First-principles data

According to r2SCAN+D3(BJ), OsHBr2Cl4 in C2/m (-3% biaxial strain in the (100) plane, other dimensions held) has a net moment of 0.4 μB/atom.